Q: What does PBEsol ΔSCF on HSE06 geometries give for a Zr atom (bonded to 5 O at 2.01 to 2.33 Å and 1 Hf at 3.63 Å; 1.9 Å from the defect's centre; 3.7 Å into the amorphous Hf0.5Zr0.5O2 from the interface) at an O vacancy (charge 0; 2.7 Å into the amorphous Hf0.5Zr0.5O2 from the interface) in a stack of amorphous Hf0.5Zr0.5O2 on amorphous SiO2 (remark: atoms' shifts narrowly missed their lab check; one small model of the interface)?
A: The Zr 3d core-level shift with respect to the mean binding energy in the interior of a-Hf0.5Zr0.5O2 without the defect is -0.80 eV, the Zr 3d core-level shift in the initial-state approximation, relative to the average for atoms inside the amorphous Hf0.5Zr0.5O2 in the absence of the defect is -0.18 eV and the ΔBE(Zr 3d), final-state component, w.r.t. avg. BE inside defect-free a-Hf0.5Zr0.5O2 is -0.62 eV.

Q: What does HSE06 ΔSCF give for a Zr atom (bonded to 6 O at 2.00 to 2.40 Å and 1 Al at 3.20 Å; 2.0 Å from the defect's centre; 0.4 Å into the amorphous ZrO2 from the interface) at an O vacancy (charge +1; spin moment 1 μB; 0.5 Å into the amorphous Al2O3 from the interface) in a stack of amorphous Al2O3 capped with amorphous ZrO2 (remark: atoms' shifts narrowly missed their lab check; one small model of the interface; the mean of any spin-split line)?
A: The Zr 3d core-level shift with respect to the mean binding energy in the interior of a-ZrO2 without the defect is 0.02 eV.

Task: estimate the HSE06 ΔSCF result for a Zr atom (bonded to 6 O at 1.94 to 2.32 Å; 3.5 Å from the defect's centre; 1.3 Å into the amorphous ZrO2 from the interface) at interstitial H (charge +1; 4.6 Å into the amorphous ZrO2 from the interface) in a stack of amorphous SiO2 capped with amorphous ZrO2 (remark: atoms' shifts narrowly missed their lab check; one small model of the interface).
Answer: Zr 3d core-level shift with respect to the mean binding energy in the interior of a-ZrO2 without the defect 0.55 eV

Q: What does PBEsol ΔSCF on r²SCAN geometries give for a hydrogen–tantalum defect pair (H_i–Ta_Zr) in monoclinic ZrO2 (charge 0, atom: Zr with 7 O at 2.05 to 2.31 Å and 1 H at 2.34 Å, 2.3 Å from the defect) (remark: such values missed their lab check, which had only other elements)?
A: The Zr 3d core-electron binding energy shift (ΔCEBE) relative to the pristine lattice is 0.01 eV.

Task: estimate the PBEsol ΔSCF on r²SCAN geometries result for a zirconium–aluminum defect pair (Zr_In–Al_In) in bixbyite In2O3 (charge +1, on the In site with 6 O at 2.18 Å and the In site with 6 O at 2.13 to 2.23 Å, atom: Zr with 6 O at 2.07 to 2.21 Å, part of the defect) (remark: such values missed their lab check, which had only other elements).
Answer: Zr 3d XPS chemical shift vs. Zr on the In site (q = +1) -0.01 eV

Task: estimate the PBEsol ΔSCF on r²SCAN geometries result for a Zr atom (bonded to 6 O at 2.07 to 2.25 Å and 1 F at 2.13 Å; bonded to the added F; 2.8 Å into the orthorhombic Hf0.5Zr0.5O2 from the electrode's outer plane that the polarization points towards) at F on O's site (2.4 Å into the orthorhombic Hf0.5Zr0.5O2 from the electrode's outer plane that the polarization points towards) in a stack of orthorhombic Hf0.5Zr0.5O2 between W(001) electrodes with 6.0 more O per nm² (remark: atoms' shifts narrowly missed their lab check; one small model of the interface; the stack has a lower, rebuilt form; without the defect, a final state screened by an electron from the metal, up to 1 eV under the poorly screened one; a final state screened by an electron from the metal, up to 1 eV under the poorly screened one).
Answer: Zr 3d core-level shift relative to the same atom in the defect-free structure 0.13 eV, initial-state part of the defect-induced Zr 3d BE shift (same atom, with vs. without the defect) 0.24 eV and core-hole screening contribution to the Zr 3d shift with respect to the same atom in the absence of the defect -0.11 eV